Compound & Symmetry & System & Functional & Remark & off-centre shift of oxygen relative to the lattice site [Å] \\
\hline
germanium & - & substitutional oxygen atom (O_{Ge}), q = -2, O displaced from the lattice site on relaxation, similar to a vacancy–interstitial complex & r2SCAN & rough, as its electronic state depends on the k-points & 1.23 \\
zinc blende Ge0.5Si0.5 & - & substitutional oxygen impurity at the germanium site (O_{Ge}), ordered host, q = 0, O relaxes off-site to an interstitial-like position next to a vacancy & r2SCAN & - & 1.17 \\
aluminum antimonide & - & substitutional oxygen impurity at the antimony site (O_{Sb}), defect charge -1, O relaxes away from the ideal site & r2SCAN & - & 0.86 \\
3C-SiC & F-43m & O on C's site, charge +1, 1 unpaired electron & r2SCAN & - & 0.00 \\
indium(III) phosphide & - & substitutional oxygen impurity at the phosphorus site (O_{P}), q = -1 & r2SCAN & - & 0.00 \\